First-principles data

1. amorphous Ta₂O₅ with 4.7×10¹⁴ OH/cm², reaction O-H* + O-Zr(NEtMe)3* → (O)2Zr(NEtMe)2* + HNEtMe (later ligand exchange; following O-H* + Zr(NEtMe)4 → O-Zr(NEtMe)3* + HNEtMe; the grafted Zr is bonded to one O and one OH of the surface), slab model with a 1.27 nm² lateral cell: r2SCAN+rVV10 (remark: may be largely strain; one patch of a glass that a learned potential made) length of the newly formed Zr-O bond in the product 2.16 Å
2. α-cristobalite SiO₂(101) surface with 4.9 single silanol groups/nm², reaction Ge-O-H* + ZrCl4 → Ge-O-ZrCl3* + HCl (next cycle's ligand exchange; following O-H* + GeCl4 → O-GeCl3* + HCl and then O-GeCl3* + H2O → O-GeCl2(OH)* + HCl and then O-GeCl2(OH)* + H2O → O-GeCl(OH)2* + HCl and then O-GeCl(OH)2* + H2O → O-Ge(OH)3* + HCl; the grafted Ge is bonded to one O of the surface), simulation box cross-sectional area: 1.63 nm2: r2SCAN+rVV10 new Zr-O bond length in the product 1.93 Å